Calculations on H interstitial in amorphous In-Zn-O (In:Zn = 1:1) with DD-PBE0 (remark: a learned potential made the glass; the activation energy is too high, to judge by measurements) yield a standard deviation across samples of the long-range diffusion barrier starting from the lowest-energy site, charge +1 of 0.13 eV.